Simulation summary

[r²SCAN] GdFe4Ni2Ga6 (space group Immm): largest local moment = 7.08 Bohr magnetons, saturation magnetisation μ_0M_s = 0.00 T, spin polarization ratio at the Fermi energy (absolute value) = 0.0 %, E(lowest non-FM order) − E(FM) = -11 meV per magnetic atom
[vdW-DF-cx] AgRuO3 (space group R-3): largest local moment = 0.82 Bohr magnetons, saturation magnetisation μ_0M_s = 0.00 T, spin polarization ratio at the Fermi energy (absolute value) = 0.0 %, E(lowest non-FM order) − E(FM) = -22 meV per magnetic atom
[r2SCAN+U] CsHgCoF6 (space group I-4m2): largest local moment = 3.09 Bohr magnetons, saturation magnetisation μ_0M_s = 0.00 T, E(lowest non-FM order) − E(FM) = -23.4 meV per magnetic atom
[r²SCAN] La2CuBr (space group Fm-3m): largest local moment = 0.25 Bohr magnetons, saturation magnetisation μ_0M_s = 0.13 T, spin polarization ratio at the Fermi energy (absolute value) = 10 %, E(lowest non-FM order) − E(FM) = 2 meV per magnetic atom